At the MACE-MPA-0 (machine-learned potential) level, Mg3La3NiPd2 (space group P-62m) (+2% biaxial strain in the (10-10) plane) shows an energy relative to the unstrained cell of 4.766 meV/atom and a mean in-plane stress, positive in tension of 1.541 GPa.

According to MACE-MPA-0+D3(BJ) (machine-learned potential), Ba2Ca2Zn2AsPBi2 (space group Cm) has a lowest optical phonon at the zone centre (negative if imaginary) of 44.64 cm⁻¹.

According to Stillinger-Weber (force field), Cd3HgS4 (space group Amm2) (-0.75% biaxial strain in the (010) plane) has a volume of 27.0 Å³ per atom.

According to DFT (PBEsol), Na2ZnSnSe4 (space group Fmm2) has a volume of 23.2 Å³ per atom.

According to DFT (PBEsol), AuSnSb (space group P4/nmm) has a volume of 25.3 Å³ per atom.

At the PBEsol+SOC level, Zr3MnAl3Si2 (space group P-62m) shows a density of states within about 0.2 eV of the Fermi level of 0.492 states/eV per atom.

At the HSE06+D3 level, InGa7Se5S3 (space group P3m1) (pressurized to 4.5 GPa) shows a calculated smallest direct gap of 1.910 eV.

According to HSEsol, TaMoW2 (space group Fm-3m) has a calculated band gap of 0.00 eV.

According to hybrid DFT (HSE06), Zn2P2O7 (space group P2_1/c) has a calculated smallest direct gap of 6.320 eV.

According to PBEsol+DMFT, AlCo3 (space group R-3m) has a largest lasting moment of a d shell in the paramagnet of 0.633 μB, a largest instantaneous moment of a d shell of 1.531 μB and a mass enhancement of the quasiparticles of 2.044.

According to r²SCANh, Zr2N2Te (space group Immm) (+2% biaxial strain in the (001) plane) has a calculated smallest direct gap of 1.307 eV and a median energy of the optical transitions of 4.846 eV.

According to MACE-MPA-0+D3(BJ) (machine-learned potential), orpiment (As2S3) (space group P2_1/c) (uniaxial strain ε = -1.2% along [001]) has an energy relative to the unstrained cell of 0.857 meV/atom and a uniaxial stress, positive in tension of -1.012 GPa.

At the DFT-LDA level, Hf2NbIn (space group Cmcm) (remark: doubtful: it includes the strain energy of another functional's geometry) shows an energy of formation of -0.13 eV per atom.

According to r²SCAN+D3(BJ), C20H12F2N4O4 (space group C2/c) (+0.5% biaxial strain in the (100) plane) has a calculated band gap of 1.64 eV.

At the TPSS level, BaPbHgO2Cl2 (space group Cm) shows a hole mass (harmonic mean over directions) of 2.333 m_e.

According to AK13, Cd5Mg2S6Se (space group R3m) has a hole mass (harmonic mean over directions) of 0.801 m_e.

At the r²SCAN+D3(BJ) level, W2TiS5Te (space group Cm) (biaxially strained by -0.5% in the (001) plane) shows an energy relative to the unstrained cell of 0.435 meV/atom and a mean in-plane stress, positive in tension of -0.590 GPa.

At the DFT (PBEsol) level, In2BSbAs2 (space group Imm2) (uniaxial strain ε = +1% along [100]) shows a volume of 24.7 Å³ per atom.

According to DFT (PBEsol), Mn2Au3 (space group I4/mmm) ((001) in-plane biaxial strain of +3%, no out-of-plane cell relaxation) has a mean distance to the nearest neighbour of 2.770 Å, a shortest distance from Mn to its first shell of neighbours of 2.753 Å and a longest distance from Mn to its first shell of neighbours of 3.412 Å.

At the DFT (r2SCAN) level, LaSH (space group P-6m2) (pressurized to 3 GPa) shows a hole mass (harmonic mean over directions) of 0.452 m_e.

At the DFT (r2SCAN) level, Lu2C (space group R-3m) (in the unit cell of Y2C) shows a density of states within about 0.2 eV of the Fermi level of 0.590 states/eV per atom, a mean Fermi velocity of 2.410 10⁵ m/s, a shear modulus (Hill average) of 33.93 GPa, a Young's modulus (Hill average) of 81.74 GPa, an elastic constant C11 of 147.4 GPa and an elastic constant C12 of 29.38 GPa.

At the rVV10 level, C10H12As2O4 (space group P-1) shows a lowest optical phonon at the zone centre (negative if imaginary) of 50.14 cm⁻¹.

According to SevenNet-0 (machine-learned potential), Hf6RhSn2 (space group P-62m) has an energy of formation of -0.45 eV per atom.

According to DD-RSH-CAM, LiH3NBr (space group P2_1) has a calculated band gap of 7.83 eV.